Within HSE06+D3, triclinic C4H5NO4S (P-1) (+3% biaxial strain in the (001) plane) is found to have a calculated E_gap of 5.04 eV.

tetragonal cesium hexafluoroaluminate (Cs3AlF6) (I4/mmm) was studied in DFT (LDA), where its calculated E_gap equals 5.35 eV.

TiNi2Zn3 (P4/mmm) was studied in hybrid DFT (HSE06), where its calculated E_gap equals 0.00 eV.

Within hybrid DFT (HSE06), orthorhombic ScLaO2Se (Cmcm) (+1.2% uniaxial strain along [100]) is found to have a calculated E_gap of 3.08 eV.

La4RhAg3 (Pmm2) was studied in vdW-DF-cx, where its calculated E_gap equals 0.00 eV.

Within evGW0@r2SCAN, tetragonal Tl2MnSnTe4 (thallium manganese tin telluride) (I-42m) (-1% biaxial strain in the (001) plane) is found to have a calculated E_gap of 1.04 eV.

Within hybrid DFT (HSE06), Ca4Bi2O (I4/mmm) (+1.2% shear strain between [001] and [100]) is found to have a calculated E_gap of 1.48 eV.

Within DFT (r2SCAN), tetragonal CaLaNi4As4 (calcium lanthanum nickel arsenide) (P4/mmm) is found to have a calculated E_gap of 0.00 eV.

Within OFR2, cubic TiRuPtZn intermetallic (F-43m) is found to have a calculated E_gap of 0.00 eV.

Within DFT (r2SCAN), Ta2Nb2C5 (Cm) (+1.2% biaxial strain in the (001) plane) is found to have a calculated E_gap of 0.00 eV.

Within DFT (PBEsol), monoclinic Ag3P11 (silver phosphide) (Cm) (+2% biaxial strain in the (100) plane, other dimensions held) is found to have a calculated E_gap of 0.74 eV.

monoclinic Sr5N2SeS (Cm) was studied in HLE17, where its calculated E_gap equals 1.66 eV.